rev-vdW-DF2 predicts that CH₃CHCH₂ on Ir(100) has a shortest bond from adsorbate C to surface Ir of 2.14 Å, a longest C-H bond length within the adsorbate of 1.11 Å and a longest C-C bond length within the adsorbate of 1.52 Å.